Calculated properties

InGaAl2Sb3As in Cm
functional: MACE-MPA-0 (machine-learned potential)
V/N: 23.8 Å³ per atom

Sc2MgSiN4 in I-42m, no. 121, on the lattice of MgGa2SiN4
functional: HSE
theoretical band gap: 3.46 eV

TiYSe in P4/nmm, no. 129
functional: MACE-MPA-0 (machine-learned potential)
Hill shear modulus: 41.43 GPa
modulus of elasticity (Hill average): 104.2 GPa
elastic stiffness coefficient c11: 115.8 GPa
elastic stiffness coefficient c12: 70.52 GPa
elastic stiffness coefficient c13: 44.28 GPa
elastic stiffness coefficient c33: 100.8 GPa

NbTaTiC3 in P4mm, no. 99, on the lattice of VTaNbC3
functional: AM05
theoretical band gap: 0.00 eV